Q: What does DFT-LDA give for Mn6In2N (space group P4/mmm, tetragonal) (remark: doubtful: it includes the strain energy of another functional's geometry)?
A: The ΔHf is 0.24 eV per atom.

Task: estimate the PET-OMat-S (machine-learned potential) result for LuNiZn4 (space group F-43m, cubic).
Answer: arithmetic mean of the Voigt and Reuss shear moduli 16.29 GPa, E_Hill 46.20 GPa, C11 111.7 GPa, C12 85.04 GPa, C44 18.64 GPa and Poisson's ratio from the Hill-averaged bulk and shear moduli 0.418

Task: estimate the rev-vdW-DF2 result for As4SO7 (space group P-1, triclinic).
Answer: calculated direct gap Eg,dir 2.784 eV

Task: estimate the GAM result for KIn2GaI4 (space group P2/m, monoclinic).
Answer: ΔHf -0.84 eV per atom

Task: estimate the HISS result for Fe2PtMnNi4 (space group P4/mmm).
Answer: magnetic moment per atom 1.68 μ_B/atom

Task: estimate the r2SCAN meta-GGA result for In6NSb5 (space group Pmmm, orthorhombic).
Answer: calculated bandgap energy 0.00 eV

Task: estimate the HSE06 hybrid DFT result for Hg6S2SeTe3 (space group Pmmm).
Answer: calculated bandgap energy 0.00 eV

Task: estimate the DFT (PBEsol) result for Co2Pt2Ni (space group Imm2, orthorhombic).
Answer: ΔHf -0.02 eV per atom